Computed values

| formula | symmetry | system | functional | remark | defect formation energy [eV] |
|---|---|---|---|---|---|
| PdSe<sub>2</sub> | Pbca | neutral Se<sub>Pd</sub> center, 24-atom simulation cell, Se-rich chemical potentials | MACE-MPA-0 (machine-learned potential) | doubtful: it includes the strain energy of another functional's geometry | 1.6 |
| La<sub>5</sub>YO<sub>9</sub> | Cm | neutral v<sub>O</sub> center (site 9 of 9), 30-atom supercell, referenced to the pure elements | r2SCAN | doubtful: it includes the strain energy of another functional's geometry | 6.9 |
| ordered In<sub>0.4</sub>Ga<sub>0.6</sub>As<sub>0.6</sub>Sb<sub>0.4</sub> | Cm | neutral Ga<sub>Sb</sub> center (next to 3 Ga and 1 In), 30-atom supercell, referenced to the pure elements | WC | doubtful: it includes the strain energy of another functional's geometry | 1.1 |
| ordered Hf<sub>1.5</sub>Ti<sub>1.5</sub>CN<sub>2</sub> | Cm | neutral v<sub>C</sub> center (next to 2 Hf and 4 Ti), 36-atom supercell, referenced to the pure elements | MACE-MPA-0 (machine-learned potential) | - | 1.8 |
| HfZr<sub>4</sub>C<sub>2</sub>N<sub>3</sub> | Cm | neutral v<sub>Zr</sub> center (site 1 of 4), 30-atom supercell, referenced to the pure elements | rev-vdW-DF2 | doubtful: it includes the strain energy of another functional's geometry | 5.7 |
| WSSe | - | neutral v<sub>S</sub> center in a sheet, 36-atom supercell, referenced to the pure elements | PBE | - | 3.0 |
| Y<sub>2</sub>Ru<sub>3</sub>Ni | R-3m | neutral H<sub>i</sub> center, 24-atom supercell, referenced to the pure elements | PBE | doubtful: it includes the strain energy of another functional's geometry | 0.3 |
| w-AlN | - | neutral v<sub>N</sub> center, (0001) biaxial strain ε = +1%, 36-atom cell, Al-rich limit | AM05 | doubtful: it includes the strain energy of another functional's geometry | 3.2 |